Calculated properties

CaYIn4O8 (R3m, No. 160); DFT-r2SCAN; calculated band gap 0.00 eV